Calculated properties

Po2SeSr3 [No. 164]
functional: r²SCAN+SOC
r2SCAN-calculated gap including spin-orbit effects: 1.17 eV

BCl12Y7 [No. 148]
functional: r²SCAN+rVV10
orbital-resolved DOS at EF for Y 4d (eV⁻¹ per Y atom): 0.67
orbital-resolved DOS at EF for B 2p (eV⁻¹ per B atom): 0.030
orbital-resolved DOS at EF for Cl 3p (eV⁻¹ per Cl atom): 0.031